With PET-OMat-S (machine-learned potential), we obtain for L12 Ni3Pt [Pm-3m, No. 221] (biaxial ε∥ = +2%, (110) plane) a frequency of the lowest Γ-point optical mode (negative values denote imaginary frequencies) of 137.7 1/cm.

With optB88-vdW, we obtain for NbTi3C2N2 [Cmmm, No. 65] a DOS near EF (about ±0.2 eV) of 0.379 states/eV per atom.

With HSE12, we obtain for Al3GaAsSb3 [Pmm2] (remark: doubtful: it includes the strain energy of another functional's geometry) a Ga4AsSb3–Al4AsSb3 mixing energy (Pmm2 endmembers as reference) of 9.835 meV per atom.

Calculations on ordered In0.625Al0.375P0.5Sb0.5 [R3m, No. 160] with r²SCAN+D4 yield a volume of 27.8 Å³ per atom.